Calculated properties

## CoSi2 (space group Fm-3m), freestanding 1.23-nm-thick (111)-oriented thin film, 12 atomic layers thick, terminated on each side by Si 0.77 Å above the next Co plane before relaxation, ordered top-side O adsorption at 8.2×10¹⁴ atoms/cm²
r²SCAN results
adsorption height of O relative to the highest film atom: 1.00 angstrom
closest contact distance from adsorbed oxygen to any silicon atom: 1.60 angstrom

## Ta (space group Im-3m), free-standing 0.7 nm thick (110) film, 3 atomic layers, with 6.5 O atoms/nm² adsorbed in an ordered layer on the top face
r²SCAN results
adsorption height of O relative to the highest film atom: 1.08 angstrom
closest contact distance from adsorbed oxygen to any tantalum atom: 2.01 angstrom